Computed values

## tetragonal BaMg₂Si₂ (I4/mmm), (100) surface, 13.8 Å film
HSE results
remark: doubtful: it includes the strain energy of another functional's geometry
surface energy: 0.9 J/m2

## tetragonal MoRuAl (I4mm), (110) surface, 4.2 Å film
r2SCAN+SOC results
surface energy: 2.6 J/m2

## tetragonal Ca₅Pd₄Au (P4/mmm), (101) surface, 13.7 Å film
HSE results
remark: doubtful: it includes the strain energy of another functional's geometry
surface energy: 1.1 J/m2

## tetragonal TiPt₂Al (P4/mmm), (110) surface, 6.0 Å film
r²SCAN results
surface energy: 1.8 J/m2

## Ca2Ir2InSn3 (Cm), (010) surface, 6.5 Å film
PET-OMat-S (machine-learned potential) results
surface energy: 1.0 J/m2

## trigonal Cs₂SiH₆ (P3̄m1), (112̄0) surface, 8.6 Å film
GGA-PBEsol results
surface energy: 0.3 J/m2

## tetragonal Cs₂PdH₄ (P4₂/mnm), (100) surface, 15.3 Å film
WC results
surface energy: 0.2 J/m2

## cubic Hf₂MnRh (Fm3̄m), (110) surface, 9.0 Å film
HSE results
remark: doubtful: it includes the strain energy of another functional's geometry
surface energy: 1.7 J/m2

## tetragonal CaPb (P4/mmm), (110) surface, 15.1 Å film
r2SCAN+SOC results
remark: doubtful: it includes the strain energy of another functional's geometry
surface energy: 0.5 J/m2

## tetragonal CaCoSb₂ (P4/nmm), (100) surface, 8.5 Å film
r²SCAN results
surface energy: 0.7 J/m2

## tetragonal PtAu₄Cu₅ (P4/mmm), (110) surface, 7.9 Å film
HSE results
remark: doubtful: it includes the strain energy of another functional's geometry
surface energy: 1.3 J/m2

## InAl4P3Sb2 (R3m), (11-20) surface, 4.1 Å film
r2SCAN+SOC results
remark: doubtful: it includes the strain energy of another functional's geometry
surface energy: 0.5 J/m2

## Cr2AlC (R-3m), (11-20) surface, 5.6 Å film
r²SCAN results
surface energy: 2.1 J/m2

## hexagonal Cd₂ZnS₃ (P6₃mc), (101̄0) surface, 3.5 Å film
HSE results
surface energy: 0.3 J/m2

## alpha-Ga2O3 (R-3c), (11-20) surface, 10.0 Å film
HSE results
surface energy: 1.5 J/m2

## cubic RhCoAl₂ (Fm3̄m), (110) surface, 16.4 Å film
HSE results
remark: doubtful: it includes the strain energy of another functional's geometry
surface energy: 2.2 J/m2